DFT results

r²SCAN+rVV10 gives a 2D sheet of FeNb2S6 (iron niobium sulfide) (C2/m) (number of layers: 1) a formation energy from the elements of -0.94 eV/atom.
rev-vdW-DF2 gives Ba2LaO3 (barium lanthanum oxide) (Immm) (remark: doubtful: it includes the strain energy of another functional's geometry) a formation energy from the elements of -2.90 eV/atom.
Measurements on Ta3Si (P42/n) find a formation enthalpy of -36.9 kcal/mol (298 K). MS1 gives A15 Ta3Si (Pm-3n) a formation energy from the elements of -0.21 eV/atom.
OFR2 gives PbTaNbV2O11 (R3m) a formation energy from the elements of -2.49 eV/atom.
PBEsol gives the Rh-Pt compound Rh2Pt5 (C2/m) a formation energy from the elements of -0.01 eV/atom.
rev-vdW-DF2 predicts that K2RuOsO2Cl8 (P-1) (remark: doubtful: it relaxed to a cell whose proportions differ from the given one's by over 8%) has a formation energy from the elements of -1.17 eV/atom.
optB88-vdW gives Hf2PtSe4Te2 (Cm) (remark: doubtful: it includes the strain energy of another functional's geometry) a formation energy from the elements of -0.86 eV/atom.
PBEsol predicts that In6Al2PtO8 (Fm-3m) has a formation energy from the elements of -1.79 eV/atom.
PBEsol gives Sn2LaBi3Pb2O12 (R3) a formation energy from the elements of -1.65 eV/atom.
PET-OMat-S (machine-learned potential) gives the Cu-Co-Al compound Cu2Co2Al7 (C2/m) a formation energy from the elements of -0.28 eV/atom.
MACE-MPA-0 (machine-learned potential) gives MgBeZnTe3 (magnesium beryllium zinc telluride) (P3m1) a formation energy from the elements of -0.54 eV/atom.
r2SCAN gives VHfTaC3 (I4mm) a formation energy from the elements of -0.74 eV/atom.
r2SCAN gives CuCoSi (copper cobalt silicide) (P-62m) a formation energy from the elements of -0.19 eV/atom.
r2SCAN predicts that BaAu2P4 (barium gold phosphide) (Fddd) has a formation energy from the elements of -0.59 eV/atom.
Experiment gives NiTi (CsCl type, Pm-3m) a formation enthalpy of -15.9 kcal/mol (298 K). PET-OMat-S (machine-learned potential) gives B19′ NiTi a formation energy from the elements of -0.40 eV/atom.
LDA gives barium metastannate (BaSnO3) (R-3c) a formation energy from the elements of -2.61 eV/atom.
HSE06 predicts that GaMoO4F (P4/nmm) has a formation energy from the elements of -2.10 eV/atom.
r²SCAN+D3(BJ) gives Sn2SSe3 (Pmn21) a formation energy from the elements of -0.47 eV/atom.
r2SCAN predicts that Ca4MgTe4S (Immm) has a formation energy from the elements of -1.79 eV/atom.
r²SCAN-L gives the Fe-Co-Ni compound Fe2CoNi3 (P-3m1) (remark: doubtful: it includes the strain energy of another functional's geometry) a formation energy from the elements of 0.02 eV/atom.
r2SCAN gives Ti2PtAgAl2 (P-6m2) a formation energy from the elements of -0.57 eV/atom.
PET-OMAD-S (machine-learned potential) predicts that Ti3Se2 (I4/mmm) (remark: doubtful: it includes the strain energy of another functional's geometry) has a formation energy from the elements of -0.95 eV/atom.
PBEsol gives Ba5SrS6 (C2/m) a formation energy from the elements of -2.16 eV/atom.
PET-OMat-S+D3(BJ) (machine-learned potential) predicts that CoIrSb2P2 (Pc) has a formation energy from the elements of -0.50 eV/atom.
PET-MAD-S 1.6 (machine-learned potential) gives Lu4SeS3 (Pm-3m) a formation energy from the elements of -2.06 eV/atom.
r2SCAN predicts that LaNbSi3 (lanthanum niobium silicide) (P63/mmc) has a formation energy from the elements of -0.68 eV/atom.
r2SCAN predicts that YCoSb2 (yttrium cobalt antimonide) (P4/nmm) has a formation energy from the elements of -0.65 eV/atom.
PET-OMat-S (machine-learned potential) gives the Pd-Au-Al compound Pd4Au3Al (I4/mmm) a formation energy from the elements of -0.37 eV/atom.
PBEsol gives Hf4TiC5 (hafnium titanium carbide) (I4/m) a formation energy from the elements of -0.96 eV/atom.
r²SCAN+D3(BJ) predicts that Li2IrBr4Cl2 (P-1) has a formation energy from the elements of -1.20 eV/atom.
PBEsol gives the Fe-Co-Ni-Pd compound Fe2Co8Ni5Pd (Cm) a formation energy from the elements of 0.03 eV/atom.
PBEsol gives Zr2SeS (Imma) a formation energy from the elements of -1.43 eV/atom.